| crystal | system | functional | remark | E_B(Cu 2p3/2) (E_F = 0, calibrated to one experimental line) [eV] | XPS chemical shift of Cu 2p3/2 from the substrate component [eV] |
|---|---|---|---|---|---|
| pristine copper (111) substrate | surface Cu atom (bonded to 9 Cu, and to Cl of the adsorbate; level with the adsorbate-free surface's top heavy atom; one of 8 alike) beside the adsorbed product of the step MoCl4* → MoCl3* + Cl* (earlier: MoCl5 dissociates at its bond to Cl), coverage 1.14 per nm² | RPBE ΔSCF on r2SCAN+rVV10 geometries | its lab check passed, but had no case like this; the product may have lower forms | 932.61 | -0.20 |